Computed values

[SCAN] Zn3CoLa [Pm-3m, No. 221], at 10 GPa: net magnetization = 0.16 μ_B/atom